Computed values

compound & symmetry & system & method & remark & result \\
\hline
CrInO$_3$ & Pnma, no. 62 & (100) facet, slab thickness = 8.0 Å & DFT-PBEsol & not the ground state & surface formation energy 1.50 J m-2 \\
LuSn$_2$ & Cmcm, no. 63 & (001) facet, slab thickness = 8.5 Å & DFT-HSE06 & - & theoretical band-gap energy 0.00 eV \\
Cu$_2$In$_2$S$_3$Te & C2, no. 5 & silver-on-copper substitution, 1 out of 8 & DFT-HSE06 & - & theoretical max. energy gap near E$_F$ 1.092 eV; theoretical energy gap between occupied and unoccupied states 1.092 eV \\
HfPt$_2$S$_6$ & R-3, no. 148 & sheet, 1-layer-thick film & r2SCAN+D3(BJ) & - & ionization energy 6.48 eV \\
Mo$_2$N$_4$VZr & P2/m, no. 10 & - & DFT-HSE06 & - & mean atomic volume 10.0 Å^3/atom \\
InPd$_2$RhSc$_4$ & R-3m, no. 166 & zinc-on-palladium substitution, 1 out of 8 & DFT-r2SCAN & - & ΔE$_{sub}$ 0.96 eV \\
Al$_6$Cu$_2$Mo$_3$Nb & P3m1, no. 156 & - & OFR2 & doubtful: it includes the strain energy of another functional's geometry & formation energy per atom -0.27 eV atom⁻¹ \\
CoGe$_4$Ir & P4/mmm, no. 123 & (101) facet, slab thickness = 13.3 Å & BLYP & doubtful: it includes the strain energy of another functional's geometry & surface formation energy 0.41 J m-2 \\